Simulation summary

| formula | method | remark | closest Hf(ads)–N(surf) contact [Å] | nearest-neighbor distance from adsorbate Hf to surface Hf [Å] | closest Cl(ads)–Hf(surf) contact [Å] | closest N(ads)–Hf(surf) contact [Å] | longest Hf-Cl bond length in the adsorbate [Å] | intramolecular Hf–N bond length of the adsorbed species [Å] |
|---|---|---|---|---|---|---|---|---|
| Hf(NH$_2$)Cl$_3$ on Hf/N-terminated HfN(100) | rev-vdW-DF2 | the program warned about an electronic state | 2.10 | 3.15 | 2.63 | 2.30 | 2.53 | 2.19 |